Simulation summary

ordered Sn0.25Si0.75C [P-43m] by LDA → effective mass of electrons 0.47 m0
ordered W0.5Mo0.5Te2 [P-3m1], +1.6% isotropic strain within the (0001) plane by GLLB-SC → effective mass of electrons 0.76 m0
GeSi5N8 [I-4], +3% biaxial strain in the (001) plane by GFN1-xTB (tight binding) (remark: doubtful) → effective mass of electrons 1.07 m0
Ge4SSe2Te [Pm] by PBE (remark: doubtful) → effective mass of electrons 0.23 m0